DFT results

Crystal  Symmetry  Case  Theory  Remark  ΔEf [eV]
Al₆PtBa  P4/mmm  point defect Vac_{Al}× (5-fold site), supercell size: 32 atoms, reference: pure elements  HSE  doubtful: it includes the strain energy of another functional's geometry  1.45
Pt₃HfSe₆Te₂  P3m1  point defect Vac_{Pt}× (site 3 of 3), supercell size: 36 atoms, reference: pure elements  r²SCAN+D3(BJ)  -  2.82
SnMnSr  P4/nmm  point defect Vac_{Sr}×, supercell size: 24 atoms, reference: pure elements  SevenNet-l3i5 (machine-learned potential)  -  1.69
Zn₃Cd₄MgO₈  P3m1  point defect Vac_{Zn}× (site 2 of 3), supercell size: 48 atoms, reference: pure elements  GGA-PBEsol  -  4.99
GaIn₂AsSb₂  P-4m2  point defect In_{Ga}×, supercell size: 24 atoms, reference: pure elements  LDA  doubtful: it includes the strain energy of another functional's geometry  -0.02
TiSiO₄ (titanium orthosilicate)  F-43m  point defect Vac_{Si}×, supercell size: 24 atoms, reference: pure elements  GGA-PBEsol  -  16.76
Ag₃Pd  P6₃/mmc  point defect Pd_{Ag}×, Pd-rich limit, 24-atom supercell  HSE  doubtful: it includes the strain energy of another functional's geometry  -0.18
TiZrN  C2/m  point defect Vac_{Zr}×, supercell size: 36 atoms, reference: pure elements  HSE  doubtful: it includes the strain energy of another functional's geometry  3.79
BaAu₂GeSn  P4/nmm  point defect Baᵢ×, supercell size: 30 atoms, reference: pure elements  HSE  doubtful: it includes the strain energy of another functional's geometry  2.28
FeIrRhPd  P4mm  neutral Ir-on-Rh antisite, 32-atom cell, from the pure elements  mBEEF  doubtful: it includes the strain energy of another functional's geometry  0.17
AlInB₂N₄  Pmm2  point defect Vac_{N}× (next to 1 Al, 2 B and 1 In), supercell size: 32 atoms, reference: pure elements  GGA-PBEsol  -  1.39
Au₂ZrHf  P4mm  point defect Hf_{Zr}×, supercell size: 32 atoms, reference: pure elements  MACE-MPA-0 (machine-learned potential)  -  -0.08
Ge₃Si  P3  point defect Vac_{Si}× (site 2 of 3), Ge-rich limit, 72-atom supercell  r²SCAN+SOC  doubtful: it includes the strain energy of another functional's geometry  2.67
Al₂ZnTa  P4/mmm  point defect Ta_{Al}×, supercell size: 32 atoms, reference: pure elements  BEEF-vdW  -  0.32
TaHfS₂Se₂  P3m1  point defect Se_{S}× (next to 3 Ta), supercell size: 24 atoms, reference: pure elements  r²SCAN+D3(BJ)  -  0.43
Hg7STe6  I-4m2  neutral Hg-on-Te antisite (site 3 of 3), 28-atom cell, from the pure elements  r²SCAN+rVV10  doubtful: it includes the strain energy of another functional's geometry  1.87
BeNaP  P6₃/mmc  point defect Vac_{P}×, supercell size: 54 atoms, reference: pure elements  HSE  doubtful: it includes the strain energy of another functional's geometry  5.09
Cd₄Mg₂SeTe₅  Pmm2  point defect Vac_{Te}× (site 2 of 5), supercell size: 24 atoms, reference: pure elements  HSE  doubtful: it includes the strain energy of another functional's geometry  3.19
Ti3Nb2Al2  R-3m  neutral Nb-on-Ti antisite (next to 6 Al, 2 Nb and 6 Ti), 28-atom cell, from the pure elements  LDA  doubtful: it includes the strain energy of another functional's geometry  0.18
HfTi2AlN  Cmcm  neutral B interstitial, 30-atom cell, from the pure elements  r²SCAN  -  0.73
SiP₂O₇ (silicon pyrophosphate)  P2₁/c  point defect Vac_{O}× (site 2 of 4), supercell size: 40 atoms, reference: pure elements  r²SCAN  -  4.77
ZrHfGe₂  R-3m  point defect Vac_{Hf}×, supercell size: 52 atoms, reference: pure elements  SCAN+rVV10  doubtful: it includes the strain energy of another functional's geometry  4.33
SnCaN₂  R-3m  point defect Ca_{Sn}×, supercell size: 28 atoms, reference: pure elements  GGA-PBEsol  doubtful  1.07
Ga₅In₃Sb₈  Pmm2  point defect Ga_{In}× (site 3 of 3), supercell size: 32 atoms, reference: pure elements  r²SCAN  -  -0.04